Computed values

* Al2O3, recoil event initiated on the oxygen sublattice, corundum-type, 190-atom simulation cell at 0 K, primary knock-on atom bonded to 4 Al, launched ~3° off [11-20] and 24° off the vector to a bonded neighbour, aimed to miss the O atom 4.8 Å ahead by 0.2 Å: r2SCAN molecular dynamics (remark: this method missed its lab check in oxides; from the kinematics of one head-on collision with a free atom) minimum H ion energy to give the threshold recoil (for any lasting damage) 184 eV, minimum He ion energy to give the threshold recoil (for any lasting damage) 64.0 eV, minimum B ion energy to give the threshold recoil (for any lasting damage) 42.6 eV, minimum F ion energy to give the threshold recoil (for any lasting damage) 41.3 eV, minimum Ar ion energy to give the threshold recoil (for any lasting damage) 50.2 eV, minimum As ion energy to give the threshold recoil (for any lasting damage) 70.7 eV
* Si3N4, recoiling N atom, β-Si3N4 structure, on a threefold axis, bonded to 3 Si, 182-atom cell at 0 K, kicked along [0.03 -0.27 0.24 1], 41° from pointing at a bonded neighbour, on a line that passes 0.9 Å from the N atom 2.7 Å ahead: r2SCAN molecular dynamics (remark: not checked against measurements; from the kinematics of one head-on collision with a free atom) minimum H ion energy to give the threshold recoil (for any lasting damage) 65.5 eV, minimum He ion energy to give the threshold recoil (for any lasting damage) 23.7 eV, minimum B ion energy to give the threshold recoil (for any lasting damage) 16.7 eV, minimum F ion energy to give the threshold recoil (for any lasting damage) 16.8 eV, minimum Ar ion energy to give the threshold recoil (for any lasting damage) 21.3 eV, minimum As ion energy to give the threshold recoil (for any lasting damage) 30.9 eV
* cubic ordered Si0.5Ge0.5 in F-43m, recoil event initiated on the germanium sublattice, [-0.08 -1 -0.75] knock-on in a 144-atom cell at 0 K, 4-fold coordinated by Si, launched 33° from the vector to a bonded neighbour, initial line of flight passing 0.6 Å from the Ge atom 3.9 Å ahead: r2SCAN molecular dynamics (remark: not checked against measurements; the atoms were still rearranging at a trajectory's end; the damage lies in a narrow window, as a stronger kick left none; from the kinematics of one head-on collision with a free atom) minimum H ion energy to give the threshold recoil (for any lasting damage) 304 eV, minimum He ion energy to give the threshold recoil (for any lasting damage) 82.8 eV, minimum B ion energy to give the threshold recoil (for any lasting damage) 36.4 eV, minimum F ion energy to give the threshold recoil (for any lasting damage) 24.9 eV, minimum Ar ion energy to give the threshold recoil (for any lasting damage) 17.9 eV, minimum As ion energy to give the threshold recoil (for any lasting damage) 16.4 eV
* cubic Ge in Fd-3m, recoil event initiated on the germanium sublattice, [-1 0.19 0] recoil in a 144-atom cell at 0 K, 4-fold Ge coordination, launched 47° from the vector to a bonded neighbour, initial line of flight passing 1.5 Å from the Ge atom 4.5 Å ahead: r2SCAN molecular dynamics (remark: not checked against measurements; from the kinematics of one head-on collision with a free atom) minimum H ion energy to give the threshold recoil (for any lasting damage) 365 eV, minimum He ion energy to give the threshold recoil (for any lasting damage) 99.5 eV, minimum B ion energy to give the threshold recoil (for any lasting damage) 43.7 eV, minimum F ion energy to give the threshold recoil (for any lasting damage) 30.0 eV, minimum Ar ion energy to give the threshold recoil (for any lasting damage) 21.5 eV, minimum As ion energy to give the threshold recoil (for any lasting damage) 19.7 eV